Computed values

[HSE06-D3(BJ)//r2SCAN+rVV10] (1̄11) facet of monoclinic HfO₂ bearing 2.3 terminal and 2.3 bridging hydroxyl (OH) groups per square nanometer, reaction O-H* + HfCp(NMe2)3 → O-Hf(C5H5)(NMe2)2* + HNMe2 (HfCp(NMe2)3 = (cyclopentadienyl)tris(dimethylamido)hafnium), 1.31 nm² of surface per supercell (remark: not checked against measurements): reaction energy from the separated reactants to the adsorbed products = -1.86 eV, energy of the separated products relative to the separated reactants = -1.13 eV, product desorption energy = 0.73 eV
[optB88-vdW//r2SCAN+rVV10] bare TiN(100), reaction Ru(chd)(CO)3 → Ru(chd)(CO)2* + CO* (Ru(chd)(CO)3 = tricarbonyl(1,3-cyclohexadiene)ruthenium) at a full inhibitor layer of ethanol (bound by EtOH → C2H5O* + ½ H2; 6.7 per nm²), less one molecule per cell,, 1.78 nm² cell (remark: not checked against measurements): reaction energy from the separated reactants to the adsorbed products = 0.61 eV
[optB88-vdW//r2SCAN+rVV10] methylated amorphous SiO2 (a model of SiOCH), with 2.8 Si-CH3 and 1.4 OH per nm², carrying the product of O-H* + CoCp(CO)2 → O-Co(CO)2* + CpH, reaction Co(CO)2* + H2 → Co(CO)(H2)* + CO (with the co-reactant's H-H bond parted), 1.45 nm² of surface per supercell (remark: not checked against measurements; a structure isn't fully relaxed; one patch of a glass that a learned potential made; the slab may have a lower form): energy of the separated products relative to the separated reactants = 1.30 eV